DFT results

a Ge dangling bond (backed by two Si and one Ge) with added H near the interface of SiO2 on relaxed Si0.75Ge0.25(001), 1.4 Å into the Si0.75Ge0.25 from interface 1 | HSE06 (remark: one site in one model; a lower structure may be missing; this method missed its lab check) | binding energy (positive if bound) relative to interstitial H 8.6 Å into the Si0.75Ge0.25 (Fermi level at the VBM of Si0.75Ge0.25): 1.63 eV | binding energy (positive if bound) relative to interstitial H 8.6 Å into the Si0.75Ge0.25 (Fermi level at mid-gap of Si0.75Ge0.25): 2.30 eV | binding energy (positive if bound) relative to interstitial H 8.6 Å into the Si0.75Ge0.25 (Fermi level at the CBM of Si0.75Ge0.25): 1.61 eV